Task: estimate the DFT-LDA result for Pt2Ag3Au3 (Fmmm) (remark: doubtful: the cell and its end members may not have kept one structure).
Answer: energy relative to the composition-weighted average of PtAg3 and PtAu3 in their Pm-3m forms -36.29 meV/atom

Q: What does HSE12 give for tetragonal PtAg2Au (P4/mmm) (remark: doubtful: the cell and its end members may not have kept one structure)?
A: The energy relative to the composition-weighted average of PtAg3 and PtAu3 in their Pm-3m forms is -34.44 meV/atom.